The (1 1 0) facet of tetragonal YScInN3 (I4mm, No. 107) (7.0 Å film) was studied in DFT (LDA), where its theoretical VBM–CBM gap equals 0.84 eV. Within RPBE, an iron substitutional on manganese in cubic MnS2 (manganese disulfide) (Pa-3, No. 205) (25% Fe) is found to have a density of electronic states g(E) within roughly 0.4 eV on either side of the Fermi level of 0.410 states/eV per atom, an electron spin polarization in an energy window around EF of -86.43 %, a total magnetization of the cell of 3.016 Bohr magnetons and a largest atomic spin magnetic moment of 1.198 Bohr magnetons.